Formula; Space group; System; Theory; Remark; Bond distance r_Si–N (bond with the largest elongation, shear strain 17.5%) [Å]; Bond distance r_Si–N (bond with the largest elongation, shear strain 21%) [Å]; Bond distance r_Si–N (bond with the largest elongation, shear strain 24.5%) [Å]; Bond distance r_Si–N (bond with the largest elongation, shear strain 28%) [Å]; Bond distance r_Si–N (bond with the largest elongation, shear strain 29.8%) [Å]; Bond distance r_Si–N (bond with the largest elongation, shear strain 30.6%) [Å]
Si₃N₄ (trisilicon tetranitride); P31c, trigonal; α-Si3N4-type structure, in shear on (11-20) along [0001], other stresses relaxed; DFT (r2SCAN); the indices depend on the axes' setting, which may be turned 180° about c from the usual one; 1.795; 1.808; 1.821; 1.833; 1.835; 1.812